Calculated properties

crystal	space group	functional	bulk modulus B_0 [GPa]
tetragonal Sr2La2HgZnTl2	P-4m2	DFT-r2SCAN	42